Simulation summary

[HSE06] KTiTaO₅ [Pnma]: calculated band gap Eg = 4.82 eV
[r²SCAN] Mg6VMn3Fe5H30 [P1], neutral Mn vacancy, Mn-rich: energy of formation = 1.03 eV
[r²SCAN] ScAl₄N₅ [P6₃mc]: magnetic moment per atom = 0.00 μ_B/atom
[r²SCAN] Ca₂HfSiO₆ (0 1 0) surface [P2₁/c]: E_surf = 1.47 J/m²
[r²SCAN] HgIn₃Ge₃SbO₁₄ [R-3m]: calculated band gap Eg = 1.12 eV
[r2SCAN+rVV10] CsNO₃ (cesium nitrate) [Pnma], (1 0 1) facet: ionization energy = 5.37 eV
[r2SCAN, of the electrons alone, at long wavelengths] LaHfTaO₆ [P312]: n_max − n_min = 0.156, refractive index (RI) = 2.029
[r²SCAN] WIr₂ [Cmcm]: B0 = 371 GPa